First-principles data

| formula | system | functional | remark | barrier height ΔE‡ relative to the infinitely separated molecule and glass [eV] |
|---|---|---|---|---|
| vitreous Zn<sub>2</sub>SiO<sub>4</sub> | reaction Si-O + HF → Si-F + H-O of one molecule with one Si-O bond, for one 1.64 Å Si–O bond chosen for a low-energy transition state, attacked Si bonded to 4 O, leaving O bonded to 1 Si and 2 Zn at 108° and 125° to that bond | rev-vdW-DF2 on r²SCAN+rVV10 geometries | barely checked against measurements; a learned potential made the glass; other bonds change too; probably about 0.2 eV too low, to judge by coupled cluster on molecules; the search is unsure in glasses with a metal; includes a lasting rearrangement of the glass; a higher saddle may lie on the way | -0.23 |